Calculations on Br substituting for Te (site 2 of 2) in PdTe₂ (Pnma) (1 of 16 replaced) with HSE06 hybrid DFT yield an average DOS within approximately ±0.4 eV of the Fermi level of 0.374 states/eV per atom. With EV93, we obtain for neutral antisite Al on the Cu sublattice in Pt₂CuAl₆ (Immm) (36-atom supercell) (remark: doubtful) an average DOS within approximately ±0.4 eV of the Fermi level of 0.382 states/eV per atom.